TaPd9Sb2 (P4/mmm) was studied in GGA-PBEsol, where its average DOS within approximately ±0.4 eV of the Fermi level equals 0.534 states/eV per atom.
Sn substituting for Bi in Pd3Bi2MnO8 (P-1) (1 in 4) was studied in r²SCAN, where its average DOS within approximately ±0.4 eV of the Fermi level equals 0.148 states/eV per atom, its electron spin polarization in an energy window around E_F equals 11.36 %, its M_tot per cell equals 5.768 Bohr magnetons and its maximum local spin moment equals 2.653 Bohr magnetons.
Within GGA-PBEsol, Pd substituting for Ag (site 4 of 9) in Au3Ag9Sn4 (P3m1) (2.78% Pd) (remark: doubtful) is found to have an average DOS within approximately ±0.4 eV of the Fermi level of 0.352 states/eV per atom.
Hf substituting for Zr in ZrIrPt2 (P4/mmm) (1 in 8) was studied in SG4, where its average DOS within approximately ±0.4 eV of the Fermi level equals 0.533 states/eV per atom.